DFT results

WMoTe₄ in P2₁/m was studied in r2SCAN, where its density of states within about 0.4 eV of the Fermi level equals 0.270 states/eV per atom.